## amorphous InGaZnO4 of low density (5.24 g/cm³), O atom (bonded to 2 Ga and 1 Zn; 2.93 Å from the defect) at interstitial H (charge -1; as H on metal; nearest metals Ga at 1.6 Å, Zn at 3.1 Å, Zn at 3.2 Å, Ga at 3.2 Å and Zn at 3.3 Å)
HSE06 on r2SCAN geometries results
remark: such values missed their lab check; a learned potential made the glass; usually not the lowest form at this charge
NQCC C_Q for ¹⁷O: 4.23 MHz